## Cd adatom on free-standing h-BN monolayer with one 90°-rotated bond (Stone-Wales defect), at its adsorption site for approach from above, sheet supercell of 72 atoms
r²SCAN+rVV10 results
remark: the atom heals the defect
top filled electronic level, measured from the vacuum level on the side where the atom sits: -5.70 eV
lowest unoccupied molecular orbital (LUMO) energy with respect to the vacuum on the atom's side of the sheet: -1.12 eV

## (101) surface of α-cristobalite SiO2 with a single-silanol density of 4.9 nm⁻², O atom (in H3O2Si; bonded to O and Si) of the adsorbed product of the step O-SiH3* + H2O2 → O-SiH2(OOH)* + H2 (earlier: SiH3(NiPr2) binds at O-H and loses NiPr2 as HNiPr2), at a coverage of 0.61/nm²
r²SCAN on r²SCAN+rVV10 geometries results
remark: the product may have lower forms; less sure, as electrons probably drifted into a level that the hole pulls down
Bader charge of O with the core hole (hole charge included): -0.41 e
Bader electrons gained by the adsorbate upon core-hole creation (overestimates the charge transfer): 0.14

## amorphous phase of In-Ga-Zn-O with 2:3:1 cation stoichiometry, O atom (bonded to 2 In and 1 Ga; 2.51 Å from the defect) at interstitial H (charge -1; as H on metal; nearest metals In at 1.9 Å, In at 1.9 Å, In at 2.8 Å, Ga at 3.0 Å and Ga at 3.1 Å)
r²SCAN results
remark: not checked against measurements; a learned potential made the glass; usually not the lowest form at this charge; includes a lasting rearrangement of the glass; without the cell's charged background, about 0.2 eV higher per unit of positive charge; with the core hole its sign may differ
initial-state O 1s core-level shift (CLS) from the mean O binding energy in the defect-free film: -0.36 eV
initial-state O 1s core-level binding energy shift relative to the same atom in the defect-free structure: -0.21 eV

## OH adsorption on clean P4_2/mnm GeO2(110), 0.93 intact molecules per nm²
r²SCAN+rVV10 results
remark: a self-trapped state could be lower; the gap nearly closes, so it's sensitive to the cell and method
shortest O(adsorbate)-Ge(surface) bond length: 1.79 Å
shortest H-bond length, O-H···O, measured from the adsorbate's H to the acceptor O: 2.19 Å
largest change in O–H bond distance upon adsorption: -0.001 Å

## amorphous InGaZnO4 of low density (5.53 g/cm³), O atom (bonded to 3 In and 1 Ga; 3.61 Å from the defect) at an O vacancy with one H 2.5 Å away (charge -1; as H on metal; the missing O was bonded to 4 In; the metals nearest to the vacant site are In at 1.9 Å, In at 2.0 Å, In at 2.5 Å, In at 2.7 Å and Ga at 3.6 Å)
r²SCAN results
remark: not checked against measurements; a learned potential made the glass; metals trap two of the electrons, and in HSE06 such forms are almost never as stable as charge +1; includes a lasting rearrangement of the glass; without the cell's charged background, about 0.2 eV higher per unit of positive charge; with the core hole its sign may differ
initial-state O 1s core-level shift (CLS) from the mean O binding energy in the defect-free film: 0.06 eV
initial-state O 1s core-level binding energy shift relative to the same atom in the defect-free structure: -0.57 eV

## KNbO3 perovskite, biaxially strained (110) film, ε = 0%, space group R3m, pseudo-cubic frame with a ≤ b
r²SCAN+rVV10 results
remark: not checked against measurements; the cell is polar, so this may be a frozen ferroelectric's response; one mode may be slightly unstable
ionic polarization calculated from formal charges: 25.5 μC/cm2

## the gas-phase ligand exchange ReF6 + AlH3 → ReHF5 + AlH2F
ωB97M-V//ωB97X-D3(BJ) results
remark: not checked against measurements; strong spin-orbit coupling is left out
heat of reaction ΔH at 298 K: -104.9 kJ mol⁻¹
Gibbs free energy of reaction at 100 °C and 1 bar: -118.4 kJ mol⁻¹
Gibbs free energy of reaction at 200 °C and 1 bar: -122.0 kJ mol⁻¹
Gibbs free energy of reaction at 300 °C and 1 bar: -125.5 kJ mol⁻¹
Gibbs free energy of reaction at 400 °C and 1 bar: -128.9 kJ mol⁻¹

## hydroxylated monoclinic HfO2(-111), with 2.3 terminal OH and 2.3 bridging OH per nm², reaction OH* + tBuOH → OtBu* + H2O (surface group's replacement), 1.31 nm² surface cell
r²SCAN+rVV10 results
highest occupied orbital energy E_HOMO of the reacted slab (vacuum level at zero, any gaseous product desorbed): -6.12 eV
E_LUMO − E_vac of the slab after reaction, with any gaseous byproduct removed: -2.03 eV
Δμ⊥ per cell after the step vs. the surface before it (positive outward, any gas product removed): 0.10 e Å

## H2* splitting into 2 H* on Rh(111) precovered with 1.9 hfac per nm², 1.57 nm² cell, hfac: hexafluoroacetylacetonate
optB88-vdW//rev-vdW-DF2 results
remark: not checked against measurements
reaction energy at infinite separation of the adsorbed species: -0.41 eV

## otherwise H-terminated Si(001)-2×1, band of the C-Si stretch of SiH3 bonded to C (mixed with the symmetric Si-C stretch of C bonded to four Si; one mode per cell) at the reacting site after the step Si2H6(g) → SiH3* + SiH3* (at the two atoms of one dimer (bare Si and bare C)), 2.4 nm² supercell
rev-vdW-DF2 results
remark: the product may have lower forms
average interatomic distance in the bonds that stretch: 1.891 Å

## GaN(0001), with three Cl for every four top Ga atoms, top Ga atom (originally bonded to 3 N and 2 Cl) carrying 1 Br (the surface has 1 Cl fewer), 1.05 nm² cell
r²SCAN+rVV10 results
remark: the polar slab has an unscreened field
QTAIM charge of the Ga atom: 1.63 e
displacement of the Ga atom toward the vacuum: -0.04 Å
length of the shortest bond between Ga and a surface atom: 1.94 Å
residual coordination number of the Ga atom to the surface: 3

## Ge(100)-(2×1), with one Cl on each dimer atom, one impact of a neutral 25 eV Ar atom, incident along the normal, on a line that passes 0.90 Å from Cl 2.0 Å above the top and 0.65 Å from Ge at the top, slab at 0 K
r²SCAN molecular dynamics results
remark: not checked against measurements; one trajectory, not a mean
broken-bond count in the slab among the atoms that remain, after relaxation: 2
new-bond count of the slab between retained atoms, after relaxing: 2